Computed values

[DFT-PBE] CrAuS₂ (space group No. 166), (112̄0) facet, film thickness 3.6 Å: workfunction = 5.2 eV
[DFT (LDA)] rhombohedral CrCl₃, two-dimensional structure, 2L: cleavage energy E_cl = 0.2 J/m^2
[MACE-MPA-0 (machine-learned potential)] MoTiS₄ (space group No. 187), neutral sulfur-on-molybdenum antisite defect (S(Mo)), relative to the pure elements, supercell of 24 atoms (remark: doubtful: it includes the strain energy of another functional's geometry): formation energy E_f = 5.3 eV
[DFT-HSE06] ZrHfS₂Se₂ (space group No. 5): computed band-gap energy = 2.5 eV